Compound  Space group  Functional  Remark  Electron effective mass [electron masses]
AlAs3Ga5P3  P3m1  PBEsol  -  0.09
Li3O4Sb  P-43n  TM  -  0.49
BrCl11Cs4Sn4  Pm  PBEsol  -  0.88
Cd2S4Sn  I-42m  TASK  -  0.36
Mg2V2IBr7  Cm  rVV10  not the ground state; doubtful  2.14
AgAlMg2Te4  I-42m  r2SCAN  -  0.17
RaNaSF  P4/nmm  HISS  -  0.32
RbKO2  C2/c  r2SCAN  -  1.01